With PET-OMat-S (machine-learned potential), we obtain for a Zr2Ti2VN5(010) slab (No. 71) (4.4 Å slab) (remark: not the ground state) a surface energy of 1.10 J/m².

With DFT (PBE), we obtain for a Hf2ZrC3(001) slab (No. 71) (4.9 Å slab) (remark: doubtful: it includes the strain energy of another functional's geometry) a surface energy of 3.79 J/m².

With PET-OMat-S+D3(BJ) (machine-learned potential), we obtain for a GeSi2N4(010) slab (No. 11) (7.5 Å slab) a surface energy of 2.77 J/m².

With DFT (PBE), we obtain for an InGa2P3(010) slab (No. 44) (17.7 Å slab) (remark: doubtful: it includes the strain energy of another functional's geometry) a surface energy of 0.73 J/m².

With DFT (r2SCAN), we obtain for a rhombohedral NaNbO3(11-20) slab (No. 161) (5.5 Å slab) a surface energy of 0.84 J/m².

Calculations on a LaAlO3(100) slab (No. 140) (10.8 Å slab) with MACE-MPA-0 (machine-learned potential) yield a surface energy of 1.13 J/m².

Calculations on the (001) surface of HfTa2Si6 (C222) (6.6 Å film) with DFT (r2SCAN) yield a surface energy of 2.47 J/m².

With DFT (r2SCAN), we obtain for the (010) surface of Al2InGa2P3As2 (Cm) (8.0 Å film) (remark: doubtful: it includes the strain energy of another functional's geometry) a surface energy of 0.80 J/m².

With DFT (PBEsol), we obtain for the (100) surface of Pt2GeSi (Pmn21) (7.3 Å film) a surface energy of 1.52 J/m².

Calculations on a Li2FeCoO4(010) slab (No. 12) (5.6 Å slab) with DFT (PBEsol) yield a surface energy of 1.62 J/m².

Calculations on a MgCd2HgSe4(010) slab (No. 8) (6.4 Å slab) with DFT (PBEsol) yield a surface energy of 0.36 J/m².

Calculations on a CuAl5(001) slab (No. 10) (20.0 Å slab) with PET-MAD-S 1.6 (machine-learned potential) yield a surface energy of 0.98 J/m².

Calculations on a wurtzite HgTe(10-10) slab (No. 186) (8.0 Å slab) with SevenNet-l3i5 (machine-learned potential) yield a surface energy of 0.07 J/m².

With DFT-LDA, we obtain for a TiO2(10-11) slab (No. 152) (3.9 Å slab) (remark: doubtful: it includes the strain energy of another functional's geometry) a surface energy of 0.67 J/m². Measurements on TiO2 (rutile, P42/mnm) find a mean surface energy of 2.2 J/m² (anhydrous surface).

Calculations on the (11-20) surface of MgCdZnO3 (P3m1) (4.6 Å film) with DFT (PBEsol) yield a surface energy of 1.45 J/m².

With EAM (force field), we obtain for an AgAl4(10-11) slab (No. 166) (5.0 Å slab) a surface energy of 1.07 J/m².

Calculations on a PtNi3Al4(110) slab (No. 123) (4.1 Å slab) with PET-OMat-S (machine-learned potential) yield a surface energy of 1.47 J/m².

With DFT (PBEsol), we obtain for a Ba2Mn2OSe2F2(100) slab (No. 139) (4.2 Å slab) a surface energy of 0.57 J/m².

With PBE+D3, we obtain for a BAlP2(11-20) slab (No. 160) (7.0 Å slab) (remark: doubtful: it includes the strain energy of another functional's geometry) a surface energy of 0.89 J/m².

With DFT (PBE), we obtain for a Co2NiSi6(100) slab (No. 139) (5.7 Å slab) a surface energy of 1.62 J/m².

With DFT (PBEsol), we obtain for a BaZnF4(010) slab (No. 36) (21.8 Å slab) a surface energy of 0.29 J/m².

With SevenNet-0 (machine-learned potential), we obtain for a Ga2Al3NP4(010) slab (No. 8) (3.7 Å slab) a surface energy of 0.54 J/m².

Calculations on a tetragonal LaVO4(100) slab (No. 141) (3.8 Å slab) with PET-MAD-S 1.6+D3(BJ) (machine-learned potential) yield a surface energy of 0.71 J/m².

With DFT (PBEsol), we obtain for a β-AuSe(010) slab (3.7 Å slab) a surface energy of 0.63 J/m².

Calculations on an ordered Mg0.5Zn0.5O(110) slab (No. 123) (8.6 Å slab) with DFT (PBE) yield a surface energy of 0.72 J/m².

Calculations on an InGa2Al2As5(010) slab (No. 8) (6.2 Å slab) with PET-OMAD-S (machine-learned potential) yield a surface energy of 0.68 J/m².

With DFT (r2SCAN), we obtain for the (0001) surface of delta-Al3Ni2 (P-3m1) (14.7 Å film) (remark: doubtful: it includes the strain energy of another functional's geometry) a surface energy of 1.89 J/m².

With DFT (PBEsol), we obtain for an In2SbBi(010) slab (No. 11) (7.2 Å slab) (remark: doubtful: the cells may differ in a second way, such as a distortion that only some of them made, so their differences needn't come from the stated change) a surface energy of 0.47 J/m².

Calculations on the (001) surface of scheelite-type PbWO4 (I41/a) (11.9 Å film) with DFT-LDA (remark: doubtful: it includes the strain energy of another functional's geometry) yield a surface energy of 0.43 J/m².

Calculations on the (11-20) surface of CdInAlO4 (R3m) (6.7 Å film) with SevenNet-l3i5+D3(BJ) (machine-learned potential) yield a surface energy of 1.06 J/m².

Calculations on a PbCdSeTe(11-20) slab (No. 160) (4.3 Å slab) with r2SCAN+rVV10 (remark: doubtful: it includes the strain energy of another functional's geometry) yield a surface energy of 0.30 J/m².

Calculations on the (11-20) surface of KSrCO3F (P-6m2) (7.8 Å film) with DFT (r2SCAN) yield a surface energy of 0.52 J/m².